First-principles data

According to r2SCAN, Pt3PdSb8 [R-3, rhombohedral] has a Bader partial charge averaged over Pd sites of -0.53 e, a Bader partial charge averaged over Pt sites of -0.88 e and a Bader partial charge averaged over Sb sites of 0.40 e.
At the r2SCAN+rVV10 level, Ba8As5 [C2/m, monoclinic] shows a Bader partial charge averaged over Ba sites of 1.21 e and a Bader partial charge averaged over As sites of -1.93 e.
According to r2SCAN+rVV10, Ag2CeRb2S4 [C2/m, monoclinic] has a Bader partial charge averaged over Rb sites of 0.81 e, a Bader partial charge averaged over Ag sites of 0.31 e, a Bader partial charge averaged over Ce sites of 1.94 e and a Bader partial charge averaged over S sites of -1.04 e.
According to r2SCAN, PdMgBaGe2 [I-4m2, tetragonal] has a Bader partial charge averaged over Ba sites of 1.22 e, a Bader partial charge averaged over Mg sites of 1.54 e, a Bader partial charge averaged over Pd sites of -0.74 e and a Bader partial charge averaged over Ge sites of -1.01 e.
According to r2SCAN+rVV10, MgBiBa2Se5 [Cmc2_1, orthorhombic] has a Bader partial charge averaged over Ba sites of 1.45 e, a Bader partial charge averaged over Bi sites of 1.13 e, a Bader partial charge averaged over Mg sites of 1.64 e and a Bader partial charge averaged over Se sites of -1.13 e.
According to r2SCAN, TiMn3Pt12 [P4/mmm] has a Bader partial charge averaged over Ti sites of 1.70 e, a Bader partial charge averaged over Mn sites of 1.12 e and a Bader partial charge averaged over Pt sites of -0.42 e.
According to r2SCAN+U+rVV10, WOI3 [P4_2/mnm, tetragonal] has a Bader partial charge averaged over W sites of 2.02 e, a Bader partial charge averaged over O sites of -1.14 e and a Bader partial charge averaged over I sites of -0.29 e.
At the r2SCAN level, YPd2Sn2 [P4/nmm] shows a Bader partial charge averaged over Y sites of 1.76 e, a Bader partial charge averaged over Pd sites of -0.99 e and a Bader partial charge averaged over Sn sites of 0.11 e.
According to r2SCAN+U, PuKCl5 [C2/c, monoclinic] has a Bader partial charge averaged over K sites of 0.89 e, a Bader partial charge averaged over Pu sites of 2.30 e and a Bader partial charge averaged over Cl sites of -0.64 e.
According to r2SCAN, Ga2Zn2Mg2Ca [R-3m, rhombohedral] has a Bader partial charge averaged over Ca sites of 1.39 e, a Bader partial charge averaged over Mg sites of 1.46 e, a Bader partial charge averaged over Zn sites of -0.59 e and a Bader partial charge averaged over Ga sites of -1.56 e.
At the r2SCAN level, sodalite-type Al6Ca4O13 shows a Bader partial charge averaged over Ca sites of 1.61 e, a Bader partial charge averaged over Al sites of 2.56 e and a Bader partial charge averaged over O sites of -1.68 e.
At the r2SCAN+rVV10 level, NbTe2 [P6_3/mmc, hexagonal] shows a Bader partial charge averaged over Nb sites of 1.21 e and a Bader partial charge averaged over Te sites of -0.61 e.
At the r2SCAN level, RuCoNbSc [F-43m, cubic] shows a Bader partial charge averaged over Sc sites of 1.51 e, a Bader partial charge averaged over Nb sites of 0.93 e, a Bader partial charge averaged over Co sites of -0.78 e and a Bader partial charge averaged over Ru sites of -1.66 e.
At the r2SCAN level, Cu3Al [Pnma] shows a Bader partial charge averaged over Cu sites of -0.49 e and a Bader partial charge averaged over Al sites of 1.48 e.
At the r2SCAN+U level, FeHP2O7 [P2_1/c, monoclinic] shows a Bader partial charge averaged over Fe sites of 2.08 e, a Bader partial charge averaged over H sites of 0.68 e, a Bader partial charge averaged over P sites of 3.90 e and a Bader partial charge averaged over O sites of -1.51 e.
At the r2SCAN level, Sn3Ni4MgSr2 [P-4m2, tetragonal] shows a Bader partial charge averaged over Sr sites of 1.37 e, a Bader partial charge averaged over Mg sites of 1.43 e, a Bader partial charge averaged over Ni sites of -0.78 e and a Bader partial charge averaged over Sn sites of -0.34 e.